Task: estimate the DFT (r2SCAN) result for an O atom (bonded to 1 In, 2 Ga and 1 Zn; 3.59 Å from the defect) at interstitial H (charge +1; as a hydroxyl; nearest metals Ga at 2.4 Å, In at 2.6 Å, Ga at 2.7 Å, Ga at 3.1 Å and Ga at 3.2 Å) in amorphous In-Ga-Zn oxide (In:Ga:Zn = 3:2:1) (remark: not checked against measurements; a learned potential made the glass; includes a lasting rearrangement of the glass; without the cell's charged background, about 0.2 eV higher per unit of positive charge; with the core hole its sign may differ).
Answer: initial-state O 1s core-level shift (CLS) from the mean O binding energy in the defect-free film 0.05 eV and initial-state ΔBE(O 1s) vs. the same atom without the defect 0.08 eV

Q: What does HSE06 on r²SCAN+rVV10 geometries give for a bilayer of GaSe-type Ga2SeTe (Se-Ga-Ga-Te from the bottom) in AbbA BccB stacking (sites lettered from the bottom, anions in capitals) (remark: not checked against measurements)?
A: The calculated band gap is 1.7 eV.

Q: What does ωB97M-V//r²SCAN+rVV10 give for the etch reaction GaF3(s) + 2 iPrOH(g) → GaF(OiPr)2(g) + 2 HF(g) of crystalline GaF₃ (R-3c) (remark: only r2SCAN+rVV10 has a lab check's verdict)?
A: The overall reaction energy, normalized per atom removed is 3.12 eV.

Q: What does DFT (r2SCAN) give for an In atom (neighbours O at 2.14, 2.16, 2.20, 2.23 and 2.25 Å; H at 1.90 Å; nearest metal Zn at 3.00 Å; 1.9 Å from the defect) at an O vacancy holding one H (charge +1; as H on metal; the missing O was bonded to 2 In and 2 Zn; nearest metals Zn at 1.9 Å, In at 2.0 Å, Zn at 2.3 Å, In at 2.4 Å and Zn at 3.3 Å) in amorphous ternary oxide containing indium and zinc in a mole ratio of 1 to 2 (remark: not checked against measurements; a learned potential made the glass; without the cell's charged background, about 0.2 eV higher per unit of positive charge; with the core hole its sign may differ)?
A: The initial-state In 1s core-level shift (CLS) from the mean In binding energy in the defect-free film is -0.19 eV and the initial-state ΔBE(In 1s) vs. the same atom without the defect is 0.14 eV.

Task: estimate the HSE06 on r²SCAN geometries result for a Ga atom (bonded to 4 O; 3.94 Å from the defect) at an O vacancy (charge +2; the missing O was bonded to 2 Ga and 1 Zn; nearest metals Ga at 2.0 Å, Zn at 2.1 Å, Zn at 2.7 Å, Ga at 3.2 Å and Ga at 3.2 Å) in amorphous phase of In-Ga-Zn-O with 2:3:1 cation stoichiometry (remark: such values missed their lab check; a learned potential made the glass; includes a lasting rearrangement of the glass).
Answer: ⁷¹Ga quadrupolar coupling constant C_Q 16.3 MHz

Task: estimate the LC-ωPBE-D3(BJ)/SMD//B3LYP-D4 result for the aqueous cleavage of the Ge-O bond of Ge(OH)F2-OSiH3 (a cluster model of SiGe's oxide) by H3PO4 (3 further explicit waters, etchant at 1 mol/L, associative path) (remark: this method missed its lab check).
Answer: Gibbs free energy of the fourth intermediate (adduct) relative to the separated reactants at 25 °C 6.0 kJ mol⁻¹, relative Gibbs energy of transition state 5 (Ge–O scission, 25 °C, separated reactants = 0) 20.0 kJ mol⁻¹ and ΔG of the product complex vs. separated reactants (25 °C) 6.4 kJ mol⁻¹

Q: What does HSE06 ΔSCF on r²SCAN+rVV10 geometries give for a surface F atom (bonded to Si of the adsorbate; 0.7 Å above the adsorbate-free surface's top heavy atom) beside reacted SiMe3Cl (split into C3H9FSi (with F from the slab, with no bond to the surface) and Cl (on Zn)) on fluorinated wurtzite ZnO(0001), with 5.6 bridging F per nm² (coverage 0.92 per nm²) (remark: its lab check passed, but had no case like this; the slab has an unscreened polarization field; the slab's own field lowers the top's lines by roughly 0.2 eV against the substrate's; other products may be lower)?
A: The F 1s core-level binding energy (CLBE, from the surface's pre-adsorption vacuum level, aligned to one measured peak) is 692.00 eV.

Task: estimate the r²SCAN+rVV10 result for a short-circuited Pt(001)/KNbO₃(001)/Pt(001) capacitor with a tetragonal P4mm film (16 cation planes thick, ending in NbO2 below and KO above, fcc Pt strained to fit the film, abrupt single-domain model, polarized toward the top interface, reached by spontaneous reversal from the opposite polarity, planes counted from the interface that the polarization points away from) (remark: not checked against measurements).
Answer: plane-resolved DOS at E = EF in cation plane no. 1 0.18 per eV per cation, plane-resolved DOS at E = EF in cation plane no. 2 0.0054 per eV per cation, plane-resolved DOS at E = EF in cation plane no. 3 0.0088 per eV per cation, plane-resolved DOS at E = EF in cation plane no. 4 0.00014 per eV per cation, plane-resolved DOS at E = EF in cation plane no. 5 0.00070 per eV per cation and plane-resolved DOS at E = EF in cation plane no. 6 8.3e-06 per eV per cation

Task: estimate the DFT (r2SCAN) result for a Ca–F defect pair (Ca(Al)–F(O)) in sapphire (Al₂O₃) (charge 0, atom: O with 3 Al at 1.78 to 1.92 Å and 1 Ca at 2.06 Å, 2.1 Å from the defect).
Answer: ground-state q_Bader(O) -1.62 e and change in O Bader charge relative to the perfect crystal 0.05 e

Task: estimate the harmonic transition-state theory on r²SCAN+rVV10//rev-vdW-DF2 result for the dissociation of adsorbed N₂H₄ into adsorbed NH₂NH and H on N(CH₃)₂-precovered Mo(110) (2.7 N(CH₃)₂ per nm²) (1.12 nm² cell) (remark: the same calculation in rev-vdW-DF2 missed its lab check on clean surfaces' barriers; any barrier to entering the layer is left out).
Answer: log10 of the unblocked reaction probability per gas-surface encounter at 300 °C (no blocking by the layer) 0.0

Task: estimate the transition-state theory on r²SCAN+rVV10 result for the reaction Si-CH3 + HBr → Si-Br + CH4 of one molecule with one Si-CH3 bond in hydrogenated amorphous silicon carbide (SiC:H) with 42% H (modelled as Si40C44H60) (at one 1.86 Å bond picked as typical, with the attacked Si bonded to 4 C, and the leaving C to 3 H and 1 Si at angles of 107°, 113° and 114° to the bond) (remark: not checked against measurements; the glass is a bond-switching model; the highest of 2 saddles; no tunnelling or back reaction).
Answer: log10(A/s⁻¹) at 25 °C (ZPE term included in A) 10.7, base-10 logarithm of the unimolecular rate constant in s⁻¹ for reaction of the pre-reactive complex at 400 °C 0.2, log10 per-bond rate (s⁻¹, equilibrated with 1 bar of gas, 400 °C) -8.4, log10(A/s⁻¹) at 400 °C (ZPE term included in A) 11.8, base-10 logarithm of the unimolecular rate constant in s⁻¹ for reaction of the pre-reactive complex at 900 °C 5.4 and log10 per-bond rate (s⁻¹, equilibrated with 1 bar of gas, 900 °C) -2.6

Task: estimate the DFT (r2SCAN) result for an isolated Y atom dissolved in sp²-bonded a-BN (charge +1, mean over cells) (remark: not checked against measurements; the glass is a bond-switching model; may be too low, as a lower state was found; a lower path may be missing; the glass settles at the lowest site, which raises the barrier).
Answer: energy barrier to migrate 10 Å from the most stable site 3.78 eV